DFT results

| crystal | system | functional | remark | energy change on adsorption of the intact molecule (negative if bound) [eV] |
|---|---|---|---|---|
| a-SiO2 (4.1 OH/nm²) | bis(cyclopentadienyl)cobalt adsorbed on a full inhibitor layer of acetic acid (bound by AcOH + OH* → C2H3O2* + H2O; 3.4 per nm²), 1.45 nm² cell | optB88-vdW//r2SCAN+rVV10 | not checked against measurements; one patch of a glass that a learned potential made; the slab has a lower form | -0.80 |
| clean (111) facet of Cu | pentakis(dimethylamido)tantalum adsorbed on a full inhibitor layer of acetic acid (bound by AcOH → C2H3O2* + ½ H2; 6.7 per nm²), 1.48 nm² cell | rev-vdW-DF2//r2SCAN+rVV10 | not checked against measurements | -0.50 |
| a-Al2O3 (7.2 OH/nm²) | H2 adsorbed on a full inhibitor layer of acetylacetone (enol) (bound by Hacac + OH* → C5H7O2* + H2O; 3.6 per nm²), 1.11 nm² cell | ωB97M-V//r2SCAN+rVV10 | r2SCAN+rVV10 missed its lab check on layers' densities and losses; one patch of a glass that a learned potential made; the slab has a lower form | -0.16 |
| clean (110) facet of W | MoCl5 adsorbed on a full inhibitor layer of 3-hexyne (bound by hexyne → C6H9* + ½ H2; 3.4 per nm²), 1.48 nm² cell | rev-vdW-DF2//r2SCAN+rVV10 | not checked against measurements; the adsorbed precursor is ionized, so this holds only at about one per cell | -1.24 |